formula; space group; case; theory; remark; anisotropic ¹⁹³Ir hyperfine constant b (A∥ = a + 2b) [MHz]
alpha-aluminum oxide; -; substitutional Ir impurity at the Al site, charge +1, spin 1/2, about C3 symmetry, nucleus: Ir with 6 O at 1.97 to 1.99 Å, part of the defect and with the most spin; r2SCAN on HSE06 geometries; "transition-metal guests' couplings missed their lab check; the orbital term is left out, and may be large; the isotropic part lacks core polarization; in a test radical the isotropic part was over 25% off the all-electron value"; 18.7
ZnO (zinc oxide); -; substitutional Ir impurity at the Zn site, charge +2, spin 1/2, about Cs symmetry, nucleus: Ir with 5 O at 1.92 to 2.07 Å, part of the defect and with the most spin; HSE06; "transition-metal guests' couplings missed their lab check; sensitive to the k-mesh; rough, as it's sensitive to the k-mesh; the orbital term is left out, and may be large; the isotropic part lacks core polarization; in a test radical the isotropic part was over 25% off the all-electron value"; -23.1
4H-silicon carbide; P63mc, no. 186; Ir at an interstitial site, 4H polytype, charge +2, spin 1/2, about Cs symmetry, nucleus: Ir with 6 C at 2.17 to 2.36 Å and 5 Si at 2.18 to 2.63 Å, part of the defect and with the most spin; HSE06; "transition-metal guests' couplings missed their lab check; this charge is never the stable one; sensitive to the k-mesh; the orbital term is left out, and may be large; the isotropic part lacks core polarization; in a test radical the isotropic part was over 25% off the all-electron value"; 15.2